First-principles data

HISS gives nitrogen on the oxygen site near the interface of a-HfO2 on a-InGaZn4O7 (site in the amorphous InGaZn4O7 film, 0.8 Å off interface 2, bonds to 1 hafnium, 1 indium and 2 zinc) (remark: one site in one model; a metastable level in HSE06; the same calculation in HSE06 missed its lab check) an E(0/-1) − EV, with EV of amorphous InGaZn4O7 of 2.09 eV.
TASK predicts that nitrogen on the oxygen site near the interface of a-Al2O3 on a-InGaZn4O7 (2.2 Å into the a-InGaZn4O7 from interface 1) (remark: one site in one model; one charge is only metastable; the glass itself may hold the carrier; includes a wider rearrangement of the stack; the same calculation in HSE06 missed its lab check) has an E(+4/+3) − EV, with EV of amorphous InGaZn4O7 of -0.28 eV.